First-principles data

clean monoclinic HfO2(-111) slab, I atom (bonded to Hf) of intact adsorbed HfI4, θ = 0.76 nm⁻²; r²SCAN on r²SCAN+rVV10 geometries; Bader charge of I (ground state): -0.55 e; Bader charge of I (with the core hole, counting its charge): 0.12 e; adsorbate's gain of Bader electrons with the core hole (which overstates the charge transfer): 0.24